formula, space group, method, result
CsYbAlSe3, "Cmcm, #63", r2SCAN+rVV10, average Cs Bader charge 0.81 e; average Yb Bader charge 1.51 e; average Al Bader charge 2.16 e; average Se Bader charge -1.49 e
RhIr8, "I4/mmm, #139", r²SCAN, average Rh Bader charge 0.12 e; average Ir Bader charge -0.01 e
Sc3Ru3GeP2, "P-62m, #189", r²SCAN, average Sc Bader charge 1.62 e; average Ru Bader charge -0.66 e; average Ge Bader charge -0.16 e; average P Bader charge -1.36 e
Ag4Ga3, "R-3, #148", r²SCAN, average Ag Bader charge -0.18 e; average Ga Bader charge 0.24 e
Fe4Co, "I4/m, #87", r²SCAN, average Fe Bader charge 0.06 e; average Co Bader charge -0.26 e
Ba4YCuW2O12, P4/mmm, r²SCAN, average Ba Bader charge 1.61 e; average Y Bader charge 2.21 e; average Cu Bader charge 0.85 e; average W Bader charge 3.08 e; average O Bader charge -1.30 e
La2MoMnSi2C, "Cm, #8", r²SCAN, average La Bader charge 1.53 e; average Mo Bader charge 0.38 e; average Mn Bader charge 0.44 e; average Si Bader charge -1.15 e; average C Bader charge -1.60 e
Sc4Au3Ge, "R-3m, #166", r²SCAN, average Sc Bader charge 1.61 e; average Au Bader charge -1.58 e; average Ge Bader charge -1.71 e
NiMn2Te4, "C2/m, #12", r²SCAN, average Ni Bader charge 0.32 e; average Mn Bader charge 0.92 e; average Te Bader charge -0.54 e
MnV2O5, "Cmcm, #63", r2SCAN+U, average Mn Bader charge 1.63 e; average V Bader charge 2.18 e; average O Bader charge -1.20 e
Fe(SeO3)2, "P2_1/c, #14", r2SCAN+U, average Fe Bader charge 2.02 e; average Se Bader charge 2.12 e; average O Bader charge -1.04 e
Y2MgRh4Si3, "P-4m2, #115", r²SCAN, average Y Bader charge 1.80 e; average Mg Bader charge 1.55 e; average Rh Bader charge -1.47 e; average Si Bader charge 0.24 e